DFT results

hydroxylated anatase TiO2(001), with 4.7 terminal OH per nm², C atom (bonded to 3 H and C) of intact adsorbed butanal, coverage 0.78 per nm² by PBEsol ΔSCF on r2SCAN+rVV10 geometries (remark: the real surface's full reconstruction is left out; at best metastable, as a reacted form is lower; a bond of the surface opens) => C 1s BE (vs. E_vac of the adsorbate-free surface, one-point calibration to experiment) 290.46 eV
α-cristobalite SiO2(101) surface with 4.9 single silanol groups per nm², O atom (in CH3O3Zn; bonded to 2 O) of the adsorbed product of the step O-ZnMe* + O3 → O-Zn(OOOMe)* (earlier: ZnMe2 binds at O-H and loses Me as CH4), 0.61 nm⁻² coverage by r2SCAN ΔSCF on r2SCAN+rVV10 geometries (remark: not checked against measurements; the product may have lower forms) => initial-state part of the O 1s shift (relative to O bonded to 2 O in gaseous O3) -4.82 eV
non-crystalline InGaZnO4 formed by cooling at 270 kelvin per picosecond, In atom (neighbours O at 2.08, 2.16 and 2.25 Å; nearest metal Ga at 3.14 Å; 3.79 Å from the defect) with the most spin in its sphere at an O vacancy holding one H (charge 0; as H on metal; the missing O was bonded to 2 In, 1 Ga and 1 Zn; nearest metals Ga at 1.8 Å, Zn at 2.0 Å, In at 2.3 Å, In at 3.6 Å and In at 3.7 Å) by r2SCAN meta-GGA (remark: a learned potential made the glass; this form is never the stable one in HSE06) => integrated s spin density within the atom's PAW sphere 0.192 electrons, p-orbital spin population in the atom's PAW sphere 0.062 electrons, nd↑ − nd↓ in the atom's PAW sphere 0.005 electrons
gaseous SbCl2(NEt2), name: dichloro(diethylamido)antimony by ωB97X-D3(BJ) => E_ZPE 3.872 eV
an O vacancy near the interface of HfO2 on Ge(001), 0.2 Å into the amorphous HfO2 from interface 2, the lower (001) face of Ge against HfO2, at a site bonded to 2 Ge + 1 Hf, Fermi level at the VBM of Ge, against O2 molecules by HSE06 hybrid DFT (remark: one site in one model; includes a wider rearrangement of the stack; the carrier is trapped on other atoms nearby; not checked against measurements) => ΔEf, charge state +1 3.24 eV
formation of SiHI2* and H* from SiH2I2* on the Co/Si-terminated CoSi(100) slab at an initial coverage of 13.7 Si* per nm², surface cell area 1.17 nm² by harmonic transition-state theory on optB88-vdW//rev-vdW-DF2 (remark: the same calculation in rev-vdW-DF2 missed its lab check on clean surfaces' barriers) => log10 k_fwd (s⁻¹) at 200 °C 8.9, log10 k_fwd (s⁻¹) at 300 °C 9.5, log10 k_fwd (s⁻¹) at 400 °C 10.0, log10 of the reverse rate constant in s⁻¹ at 300 °C, per site at unit coverages 0.6, log10 of the reaction probability per incident gas molecule at 300 °C -1.4
TiN(111) with a complete NH monolayer at the would-be N positions, surface N atom (bonded to 2 Ti; accepting an H bond from O; level with the adsorbate-free surface's top heavy atom) beside reacted O3 (split into HO2 (with H from the slab, on Ti) and O (on Ti)), 1.08 nm⁻² coverage by PBEsol ΔSCF on r2SCAN+rVV10 geometries (remark: its lab check passed, but had no case like this; an idealized termination; other products may be lower) => BE(N 1s) relative to the Fermi edge with single-line experimental calibration 395.57 eV, EB(N 1s) − EB(substrate N 1s) -1.86 eV
wurtzite GaN (P63mc), Ca on Ga's site next to P on N's site, net spin 1 μB at charge +2 and 0 μB at charge +1, in a metastable form at charge +1 by HSE06 hybrid DFT (remark: it has rearranged away from the named sites; one charge is never the lowest (negative U); such values missed their lab check) => Franck–Condon shift dFC in charge state +2, from the geometry of charge state +1 0.69 eV, Huang–Rhys factor in charge state +2, starting from the geometry of charge state +1 23, effective vibrational energy ħΩ of the charge +2 state along the +2/+1 configuration coordinate 26 meV, Franck–Condon shift dFC in charge state +1, from the geometry of charge state +2 0.76 eV, Huang–Rhys factor in charge state +1, starting from the geometry of charge state +2 25, effective vibrational energy ħΩ of the charge +1 state along the +2/+1 configuration coordinate 26 meV
amorphous In-Zn oxide (In:Zn = 5:1), O atom (bonded to 4 In at 2.14 to 2.29 Å), defect-free, quenched sample 7 by r2SCAN with semicore states (remark: such values missed their lab check; a learned potential made the glass) => C_Q(¹⁷O) -1.07 MHz
Ge(111) with each topmost Ge atom capped by a single H, band of the symmetric Mo-O stretch of O bonded to Mo (one mode per cell) at the reacting site after the step Ge-H* + MoO2Cl2 → Ge-MoO2Cl* + HCl, cell area 1.2 nm² by r2SCAN+rVV10 (remark: the product may have lower forms) => average length of the bonds undergoing the stretching vibration 1.688 Å, Cartesian interatomic force constant along the bond 48.5 eV/Å²
W self-diffusion along the Σ11 (332)[1-10] symmetric tilt grain boundary in bcc W by GGA-PBEsol (remark: the same calculation in r2SCAN missed its lab check) => tungsten vacancy formation energy 2.06 eV, W self-interstitial formation energy 2.84 eV
HZO (Pc, #7), complex of a Ti-on-Hf substitution and an Y-on-Hf substitution (Ti_Hf–Y_Hf), polar orthorhombic phase, Hf and Zr in alternate (001) planes, charge -1, atom: O with 1 Ti at 1.82 Å, 1 Zr at 2.24 Å and 1 Y at 2.34 Å, 1.8 Å from the defect by PBEsol ΔSCF on r2SCAN geometries (remark: such values missed their lab check) => oxygen 1s core-electron binding energy minus its value at the same site in the defect-free lattice -0.18 eV, O 1s BE shift referenced to the mean over O sites in the pristine host -0.41 eV
amorphous In-Ga-Zn-O (In:Ga:Zn = 2:1:3), O atom (bonded to 1 In, 1 Ga and 2 Zn at 1.88 to 2.31 Å), quenched structure 4, no defects by r2SCAN with semicore states (remark: such values missed their lab check; a learned potential made the glass) => C_Q(¹⁷O) 1.78 MHz
amorphous In-Zn oxide (In:Zn = 1:1), In atom (bonded to 6 O; 3.78 Å from the defect) at an O vacancy (charge 0; the missing O was bonded to 1 In and 2 Zn; nearest metals In at 1.2 Å, Zn at 1.8 Å, Zn at 1.8 Å, In at 3.4 Å and Zn at 3.5 Å) by HSE06 on r2SCAN geometries (remark: such values missed their lab check, which had only other elements; a learned potential made the glass) => ¹¹⁵In quadrupole coupling C_Q (eQV_zz/h) 151 MHz
freestanding HfO2 membrane with (-111) faces and 5 cation layers, derived from the monoclinic P21/c polymorph, 1 HF adsorbed on each surface per 44 Å² cell by one-shot HSE06 on r2SCAN+rVV10 orbitals and geometries (remark: not checked against measurements; sensitive to the arrangement of H) => change in ionization potential relative to the bare film (from the bulk VBM, averaged over both surfaces) -0.40 eV
gallium arsenide, complex of a C-on-As substitution and a S-on-As substitution (C_As–S_As), charge 0, atom: Ga with 1 C at 2.02 Å, 2 As at 2.49 Å and 1 S at 2.69 Å, 2.0 Å from the defect by PBEsol ΔSCF on r2SCAN geometries (remark: such values missed their lab check, which had only other elements; one k-point can split like atoms by about 0.3 eV) => binding-energy shift of the Ga 2p photoemission peak from its position in the defect-free material 0.26 eV
Si (Fd-3m), interstitial Mo at the perfect 60° dislocation, Burgers vector 1/2⟨110⟩, line along ⟨110⟩, glide plane (111), core structure: glide set, with a 5/7 ring and its core atoms paired along the line, one defect per 15.4 Å of line by r2SCAN meta-GGA (remark: not checked against measurements) => charge transition level ε(+1/0) in the bulk, relative to the VBM 0.08 eV
carbon (Fd-3m, #227), complex of substitutional Al and substitutional S (Al_C–S_C), in the q = -1 charge state by r2SCAN meta-GGA (remark: such values missed their lab check; one k-point can split like atoms by about 0.3 eV) => initial-state C 1s BE shift vs. pristine bulk (one atom at 2.1 Å from the defect center, lower-valued of 2 distinct environments there) -3.03 eV, initial-state chemical shift of the carbon 1s binding energy, referenced to the perfect lattice, for the atom with the higher value of 2 distinct kinds lying 2.1 Å from the centre of the defect -0.12 eV, average initial-state C 1s core-level shift (CLS, binding-energy scale) from pristine bulk for 2 atoms in the shell 2.2 Å from the defect center, lower in value of the shell's 2 environments -2.85 eV, initial-state C 1s core-level binding energy shift relative to the pristine crystal, averaged over 2 atoms at 2.2 Å from the defect center (higher value of 2 inequivalent site types at that distance) -2.02 eV, initial-state C 1s BE shift vs. the perfect crystal (avg. of 2 atoms, 2.6 Å from defect center) -0.71 eV, initial-state C 1s BE shift vs. the perfect crystal (avg. of 2 atoms, 2.8 Å from defect center) -0.99 eV
MoO2(acac)2 adsorbed on Mo(110) precovered with 9.1 NH per nm², 1.75 nm² cell, acac: acetylacetonate by rev-vdW-DF2 (remark: this method missed its lab check on clean surfaces; the layer rearranges into a higher form than its reference, and a lower one may exist; an adsorbed state may be short-lived; the layer has a lower arrangement that the search missed) => adsorption energy difference from the bare surface (positive if weaker) 1.17 eV
silicon precursor trisilylamine on pristine Ti(0001), coverage 0.84 per nm², reacted: split into Si3NH3 (on Ti) and 6 × H (on Ti), 6 Si-H bonds opened by vdW-DF2 => shortest adsorbate–surface Si–Ti distance 2.52 Å
reaction Ni(CH2CHCH2)(Cp)* → Ni(CH2CHCH)(Cp)* + H* on Ni-terminated δ-Ni2Si(100) (axes b < a < c) precovered with 13.4 Si per nm², surface cell area 1.05 nm² by harmonic transition-state theory on RPBE//rev-vdW-DF2 (remark: the surface itself rearranges; may be too fast, as any rise to the separated fragments isn't counted) => log10 k_fwd (s⁻¹) at 200 °C -1.9, log10 k_fwd (s⁻¹) at 300 °C 0.8, log10 k_fwd (s⁻¹) at 400 °C 2.7, log10 of the reaction probability per incident gas molecule at 300 °C -9.6
hafnium carbide (Fm-3m, #225), vacancy-mediated Sb diffusion, C-substitutional, in a pair with V_C, rich limits at Δμi = 0 or zero vacancy formation energy, whichever is reached first, without other compounds by PBEsol on r2SCAN geometries (remark: the same calculation in r2SCAN missed its lab check; diffusion in real samples may be far faster) => Ea for diffusion, equilibrium cv, Hf-rich 3.65 eV, Ea for diffusion, equilibrium cv, C-rich 4.87 eV
magnesium oxide, complex of a B-on-Mg substitution and a B-on-Mg substitution (B_Mg–B_Mg), charge +1, spin 1/2, about C2 symmetry, nucleus: O with 6 Mg at 2.08 to 2.20 Å, 2.79 Å from the atom with the most spin, mean of 2 alike by PBEsol on HSE06 geometries (remark: this charge is never the stable one) => ¹⁷O isotropic hyperfine coupling constant -3.26 MHz, A_dip(¹⁷O) (A∥ = A_iso + 2A_dip) -0.49 MHz, CQ(¹⁷O) 0.59 MHz, atomic spin population (Voronoi partitioning) 0.002 electrons
oxidation of the Ge–Si bond in the SiGe cluster model GeH(SiH3)2-SiH3 by H2SO5 in aqueous solution, extra explicit H2O: 3, etchant: 1 M and preassociated, oxidation: single-step by ωB97M-V/C-PCM//B3LYP-D4 (remark: this method missed its lab check) => Gibbs free energy of association of the separated reactants into the reactant complex at 25 °C 40.1 kJ/mol, G(product complex) − G(separated reactants) at 25 °C -403.6 kJ/mol